Sr2Rh5B4 in Fmmm by r²SCAN, for the best-conducting or the mean polarisation (remark: above a zero of ε1 at 0.84 eV that is too damped to count) → energy ħω_pl of the lowest plasma resonance (highest-conductivity or mean polarisation) 12.97 eV
ScCoSi in Pnma by r²SCAN, for the best-conducting or the mean polarisation → energy ħω_pl of the lowest plasma resonance (highest-conductivity or mean polarisation) 17.81 eV
BaGe2 in P6/mmm by r²SCAN, for the best-conducting or the mean polarisation → energy ħω_pl of the lowest plasma resonance (highest-conductivity or mean polarisation) 11.48 eV
CaMg5B4 in P-6m2, hexagonal by r²SCAN, for the best-conducting or the mean polarisation (remark: above a zero of ε1 at 4.66 eV that is too damped to count) → energy ħω_pl of the lowest plasma resonance (highest-conductivity or mean polarisation) 14.97 eV
CaAlSi in P6_3/mmc, hexagonal by r²SCAN, for the best-conducting or the mean polarisation (remark: above a zero of ε1 at 0.94 eV that is too damped to count) → energy ħω_pl of the lowest plasma resonance (highest-conductivity or mean polarisation) 1.52 eV
BaSnGeH in P4/nmm, tetragonal by r²SCAN+rVV10, for the best-conducting or the mean polarisation → energy ħω_pl of the lowest plasma resonance (highest-conductivity or mean polarisation) 11.42 eV
SrCaPd in Pnma, orthorhombic, wavelength: 633, thickness: 10 by PBE, for the best-conducting or the mean polarisation → energy ħω_pl of the lowest plasma resonance (highest-conductivity or mean polarisation) 8.53 eV
Ca2YS3 in C2/m, monoclinic by r²SCAN, for the best-conducting or the mean polarisation → energy ħω_pl of the lowest plasma resonance (highest-conductivity or mean polarisation) 1.84 eV